Crystal  Symmetry  Case  Method  Remark  Result
SbSeCl  P21/m, No. 11  2D sheet, 1-layer  rVV10  -  direction-averaged hole mass m_h (harmonic mean) 0.863 m_e
LaYCu2S2Te2  Pc, No. 7  -  vdW-DF3-opt1  -  direction-averaged hole mass m_h (harmonic mean) 0.330 m_e; mixing enthalpy with respect to P21/c YCuSTe and P21/c LaCuSTe 6.697 meV per atom
francium potassium bromide (Fr3KBr4)  Cmmm, No. 65  -  LDA  doubtful  direction-averaged hole mass m_h (harmonic mean) 1.364 m_e
barium lead fluoride (Ba2PbF6)  Immm, No. 71  -  GLLB-SC  -  direction-averaged hole mass m_h (harmonic mean) 3.027 m_e
Ga8Te5S3  Pm  -  rev-vdW-DF2  -  direction-averaged hole mass m_h (harmonic mean) 0.210 m_e
As2OS2  P1, No. 1  -  rVV10  doubtful  direction-averaged hole mass m_h (harmonic mean) 0.536 m_e
Pb4CdTe5  C2/m  -  r2SCAN-L  -  direction-averaged hole mass m_h (harmonic mean) 0.242 m_e
KIBr  C2/m, No. 12  -  WC  doubtful  direction-averaged hole mass m_h (harmonic mean) 1.626 m_e
PbCdBr2I2  C2/m, No. 12  2D sheet, 4 ML  N12  -  direction-averaged hole mass m_h (harmonic mean) 0.729 m_e
Ag2CdSiS2Se2  Fmm2, No. 42  -  r2SCAN  -  direction-averaged hole mass m_h (harmonic mean) 0.718 m_e
rubidium mercury bismuth bromide (RbHgBiBr6)  P312, No. 149  -  LDA  doubtful  direction-averaged hole mass m_h (harmonic mean) 3.279 m_e
potassium silver gold bromide (K4AgAuBr10)  P4mm, No. 99  -  HSE06  -  direction-averaged hole mass m_h (harmonic mean) 0.357 m_e; mixing enthalpy with respect to I4mm K2AgBr5 and I4mm K2AuBr5 -1.144 meV per atom
PbCdSe2  P63mc  -  PBEsol  -  direction-averaged hole mass m_h (harmonic mean) 0.948 m_e
lithium aluminum gallium oxide (Li3Al2GaO6)  C2/m, No. 12  -  AK13  -  direction-averaged hole mass m_h (harmonic mean) 1.617 m_e
Rb2PoBr6  Fm-3m, No. 225  -  PBEsol  doubtful  direction-averaged hole mass m_h (harmonic mean) 1.694 m_e
potassium scandium titanium oxide (KScTi2O6)  C2/c, No. 15  -  WC  -  direction-averaged hole mass m_h (harmonic mean) 2.886 m_e
lutetium bismuth oxide (LuBiO4)  P2/c, No. 13  -  r2SCAN  doubtful  direction-averaged hole mass m_h (harmonic mean) 1.418 m_e
Na2CdSiS4  I-42m, No. 121  -  LDA  -  direction-averaged hole mass m_h (harmonic mean) 1.053 m_e
Y3ScRh4Te4  P-43m  -  SCAN  -  direction-averaged hole mass m_h (harmonic mean) 0.134 m_e
Y2Se3  R-3c  -  TASK  -  direction-averaged hole mass m_h (harmonic mean) 0.563 m_e
aluminum bismuth vanadium oxide (AlBiV2O8)  P-1, No. 2  -  r2SCAN  doubtful  direction-averaged hole mass m_h (harmonic mean) 1.513 m_e
MgCd4S3Te2  I-4m2, No. 119  -  AM05  doubtful  direction-averaged hole mass m_h (harmonic mean) 0.322 m_e
W2Mo3S9Se  Cm, No. 8  -  r2SCAN+D3(BJ)  -  direction-averaged hole mass m_h (harmonic mean) 0.713 m_e
Cd4SeSPo2  I-4, No. 82  -  r2SCAN  -  direction-averaged hole mass m_h (harmonic mean) 0.105 m_e; Hill shear modulus 13.58 GPa; VRH-averaged elastic modulus E 36.96 GPa; mixing enthalpy with respect to I-42d Cd2SPo and I-42d Cd2SePo 0.591 meV per atom; polycrystalline Poisson's ratio ν (Hill average) 0.361; polycrystalline P-wave velocity 3.146 km/s
Ca4Cu3AgTe4F4  I-42m, No. 121  -  r2SCAN  doubtful  direction-averaged hole mass m_h (harmonic mean) 0.548 m_e
Al3GaSe2S2Te2  P1, No. 1  -  r2SCAN  doubtful  direction-averaged hole mass m_h (harmonic mean) 1.651 m_e
thallium zirconium selenide (Tl2ZrSe3)  P21/m, No. 11  -  LDA  -  direction-averaged hole mass m_h (harmonic mean) 0.325 m_e
tin oxide (SnO2)  P-3m1, No. 164  2D sheet, 1-layer  r2SCAN  doubtful  direction-averaged hole mass m_h (harmonic mean) 3.420 m_e
AgIBr2  C2/m, No. 12  -  PBEsol  doubtful  direction-averaged hole mass m_h (harmonic mean) 0.781 m_e
Mg7ZnSeTe7  Pmm2, No. 25  -  r2SCAN+D3(BJ)-ATM  -  direction-averaged hole mass m_h (harmonic mean) 0.498 m_e; mixing enthalpy with respect to Pmm2 Mg8SeTe7 and Pmm2 Zn8SeTe7 6.714 meV per atom
BeTlSbCl6  P3, No. 143  2D sheet, 1-layer  rVV10  -  direction-averaged hole mass m_h (harmonic mean) 2.375 m_e
Y2TaNbO8  C2  -  PBEsol  -  direction-averaged hole mass m_h (harmonic mean) 1.801 m_e